Computed values

We ran DFT (PBEsol) on PrRhNiSnSb (P4/nmm) (remark: doubtful: the average over energy may be far from the value at the Fermi level itself, and can even change the other way) and found that its density of states N(E) averaged over approximately EF ± 0.2 eV is 2.152 states/eV per atom.

We ran mBEEF on orthorhombic CdMg₃CsP₃ (Pmm2) and found that its average electron effective mass is 0.39 m0.

We ran DFT (PBEsol) on monoclinic Mg₂Sr₃P₄ (C2/m) (-1% (100) biaxial strain) and found that its average volume per atom is 23.5 Å^3/atom.

We ran r2SCAN meta-GGA on tetragonal Ga₅IrFe₄ (P4/mmm) (remark: doubtful: it includes the strain energy of another functional's geometry) and found that its formation energy from the elements is 0.03 eV per atom.

When tetragonal Ir₂FeHf₃ (P4/mmm) (+1.2% (001) biaxial strain) is calculated with SOGGA (remark: doubtful), the magnetic moment per atom is 0.10 Bohr magnetons per atom.

Measurements on TiO2 (anatase, I41/amd) find a refractive index of 2.55 (visible). Measurements on TiO2 (rutile, P42/mnm) find an exciton binding energy of 4 meV (1.6 K, approximate, 1s exciton peak below main edge, wavelength-modulated optical absorption). We ran HSE06+BSE on orthorhombic TiO₂ (Cmc2₁) and found that its binding energy of the first direct exciton is 1.217 eV, its optical gap (lowest bright exciton) is 3.773 eV and its index of refraction at 589 nm (excitons included) is 1.918.

When tetragonal SnSrCu₂Se₄ (I4̄2m) is calculated with LAK (remark: doubtful: it includes the strain energy of another functional's geometry), the formation energy from the elements is -0.77 eV per atom.

We ran HSE06 hybrid DFT on hexagonal AuMn₃Nb₂ (P6₃/mmc) and found that its average volume per atom is 14.0 Å^3/atom.

When tetragonal Ti₄HfN₅ (I4/mmm) (+2.25% strain applied along the [110] axis) is calculated with PET-MAD-S 1.6 (machine-learned potential), the strain energy per atom is 7.425 meV per atom and the applied uniaxial stress (σ > 0 for tension) is 10.18 GPa.

When tetragonal NiCo₂Cu (I4̄m2) is calculated with EAM (force field), the VRH shear modulus G is 68.64 GPa, the VRH Young's modulus is 181.0 GPa, the elastic stiffness coefficient c11 is 214.8 GPa, the elastic stiffness coefficient c12 is 142.3 GPa, the elastic stiffness coefficient c13 is 142.6 GPa and the elastic stiffness coefficient c33 is 214.1 GPa.

We ran MACE-MPA-0 (machine-learned potential) on rhombohedral H₄SnNBr₃ (R3) and found that its formation energy from the elements is -0.78 eV per atom.

We ran r2SCAN meta-GGA on Be4FePb (F-43m) and found that its bulk elastic modulus is 130 GPa.

We ran rVV10 on triclinic C₉H₅N (P1̄) (remark: doubtful) and found that its average electron effective mass is 2.03 m0.

We ran DFT (PBEsol) on tetragonal V₂KS₂O (P4/mmm) (+1.6% (001) biaxial strain) and found that its lattice strain Δd/d0 of the (001) planes is -0.867 %.

When tetragonal CuNb₃ (P4/nmm) is calculated with HSE12, the theoretical band-gap energy is 0.00 eV.

When triclinic C₆H₁₂N₂PdS₄ (P1̄) is calculated with PET-OMat-S+D3(BJ) (machine-learned potential) (remark: doubtful: it relaxed to a cell whose proportions differ from the given one's by over 8%), the average volume per atom is 11.1 Å^3/atom.

We ran PET-OMat-S+D3(BJ) (machine-learned potential) on triclinic C₁₅H₁₀O₂ (P1̄) (pressurized to 0.5 GPa) (remark: without LO-TO splitting) and found that its highest optical phonon frequency at Γ is 3170 1/cm.

When tetragonal Co₄Ti₃ (I4/mmm) is calculated with DFT (PBEsol), the formation energy from the elements is -0.18 eV per atom.

When C4H7BrClNS2 (Cc) is calculated with PET-MAD-S 1.6 (machine-learned potential) (remark: without LO-TO splitting), the highest optical phonon frequency at Γ is 3138 1/cm.

We ran PET-OMAD-S (machine-learned potential) on orthorhombic Au₂YMg (Amm2) and found that its bulk elastic modulus is 79 GPa.

When NaAgMnH6 (F-43m) is calculated with WC (remark: doubtful), the average electron effective mass is 1.07 m0.

When hexagonal Zn₂SrBaSi₂ (P6̄m2) is calculated with PET-OMAD-S (machine-learned potential), the elastic stiffness coefficient c44 is 28.68 GPa, the VRH Poisson's ratio is 0.207, the polycrystalline P-wave velocity is 4.534 km/s, the polycrystalline transverse sound velocity is 2.755 km/s and the Debye temperature from elastic constants is 312.2 K.

When monoclinic V₃Te₄ (C2/m) is calculated with DFT (PBEsol), the formation energy from the elements is -0.32 eV per atom.

We ran r2SCAN meta-GGA on trigonal Ga₃AlP₄ (P3m1) and found that its average volume per atom is 20.3 Å^3/atom.